Simulation summary

| Compound | Space group | System | Theory | Remark | Energy of substitution [eV] |
|---|---|---|---|---|---|
| 3R-CuAlO2 | - | Rh incorporated on the Al sublattice, 1 in 7 | r²SCAN | - | 5.95 |
| trigonal Hf2Zr2S5Se3 | P3m1, no. 156 | As incorporated on the S sublattice (site 5 of 5), 1 in 15 | MS-PBEl | doubtful: it includes the strain energy of another functional's geometry | 2.84 |
| Cd4S3Se | C2/m | Br substituting for S (site 2 of 2), 1 in 12 | r2SCAN+rVV10 | - | -0.21 |
| Ir4InSe8 | I-4m2 | Rh substituting for Ir, 1 in 8 | MACE-MPA-0 (machine-learned potential) | - | -0.35 |
| cubic Ta-In compound Ta3In | Pm-3n, no. 223 | Cd incorporated on the In sublattice, 1 in 8 | rev-vdW-DF2 | doubtful: it includes the strain energy of another functional's geometry | 0.65 |
| rhombohedral Ba-Mg-Al compound Ba3Mg2Al7 | R-3m, no. 166 | Hg incorporated on the Al sublattice (6-fold site), 1 in 28 | AM05 | doubtful: it includes the strain energy of another functional's geometry | -0.44 |
| BaMg2Ga6 | Immm | La substituting for Ba, 1 in 4 | r2SCAN+D3(BJ)-ATM | - | -0.26 |
| Ba2MgB2O6 | R-3m | Cl substituting for O, 1 in 24 | MACE-MPA-0 (machine-learned potential) | - | 3.20 |
| orthorhombic YSnSe2O | Cmme, no. 67 | Lu incorporated on the Y sublattice, 1 in 6 | HSE06+D3(BJ) | doubtful: it includes the strain energy of another functional's geometry | 0.29 |
| tetragonal scandium zirconium bismuth arsenide Sc2Zr2BiAs | I4mm, no. 107 | Pb incorporated on the Bi sublattice, 1 in 5 | r²SCAN | - | 0.39 |
| CdSiSb2 | I-42d | V substituting for Si, 1 in 8 | HSE | doubtful | 0.53 |
| Cs2Ag2HfSe4 | C222 | Ti substituting for Hf, 1 in 4 | GGA-PBEsol | - | 0.33 |
| monoclinic Sn3PtS6Te2 | Cm, no. 8 | Al incorporated on the Sn sublattice (next to 4 S and 2 Te), 1 in 12 | r2SCAN+D3(BJ)-ATM | doubtful: it includes the strain energy of another functional's geometry | -1.05 |
| TaN | P-62m | Li substituting for Ta (6-fold site), 1 in 18 | PET-OMat-S (machine-learned potential) | - | 1.06 |
| CdZn3O4 | Pmn21 | Cu substituting for Cd, 1 in 4 | PET-OMat-S (machine-learned potential) | - | 1.73 |
| orthorhombic Ga7P3As4 | Imm2, no. 44 | Ge incorporated on the Ga sublattice (site 4 of 7), 1 in 14 | PET-OMat-S (machine-learned potential) | - | 1.18 |
| CaHfGeO5 | C2/c | N substituting for O (site 1 of 3), 1 in 20 | SevenNet-0 (machine-learned potential) | - | 5.37 |
| Ni3Ti-type TiPd3 | - | Pb incorporated on the Ti sublattice (site 2 of 2), 1 in 12 | GGA-PBEsol | - | 1.65 |
| monoclinic Cu2B2S3Se | C2, no. 5 | Te incorporated on the S sublattice (site 2 of 2), 1 in 12 | HSE | - | 1.56 |
| tetragonal tantalum molybdenum chromium nitride TaMo2CrN2 | P4mm, no. 99 | O incorporated on the N sublattice (next to 4 Cr, 1 Mo and 1 Ta), 1 in 8 | r2SCAN+rVV10 | - | -1.69 |
| rhombohedral Be2H4BNO3F2 | R3, no. 146 | Si incorporated on the B sublattice, 1 in 4 | SevenNet-l3i5+D3(BJ) (machine-learned potential) | - | 1.77 |
| tetragonal Ni5GeSi | P4/mmm, no. 123 | Al incorporated on the Ge sublattice, 1 in 4 | r²SCAN | - | -0.62 |
| CuAu-ordered CuInS2 | P-4m2 | Bi substituting for S, 1 in 16 | HSE | doubtful: it includes the strain energy of another functional's geometry | 2.44 |
| normal spinel MgAl2O4 | - | Co incorporated on the Mg sublattice, 1 in 8 | GGA-PBEsol | - | 4.54 |
| HfVMn4 | F-43m | Y substituting for Hf, 1 in 4 | TM | doubtful: it includes the strain energy of another functional's geometry | 1.78 |
| monoclinic MgZn5S4Se2 | Cm, no. 8 | Cu incorporated on the Zn sublattice (site 4 of 5), 1 in 10 | GGA-PBEsol | - | 1.60 |
| β-GaS | P63/mmc | Al substituting for S, 1 in 16 | rVV10 | - | 3.52 |
| tetragonal lanthanum ruthenium iron silicide LaRuFeSi2 | I-4m2, no. 119 | Y incorporated on the La sublattice, 1 in 5 | GGA-PBEsol | - | -0.13 |
| orthorhombic magnesium copper tin sulfide MgCuSnS4 | Imma, no. 74 | Sb incorporated on the Mg sublattice, 1 in 4 | r²SCAN | - | 0.96 |
| trigonal tantalum tungsten molybdenum nitride TaWMo2N4 | P-3m1, no. 164 | Ti incorporated on the Mo sublattice, 1 in 8 | HSE | - | -3.68 |
| HgZnSe2 | I-42d | Ag substituting for Zn, 1 in 8 | r²SCAN | - | 2.00 |
| monoclinic Al2Te2BrI | Cm, no. 8 | Bi incorporated on the Te sublattice (site 1 of 2), 1 in 12 | r2SCAN+D3(BJ) | doubtful | 2.28 |